Calculated properties

HSE run on Na2AgAuTe2 [No. 38] (remark: doubtful: it includes the strain energy of another functional's geometry) finished: formation energy = -0.62 eV per atom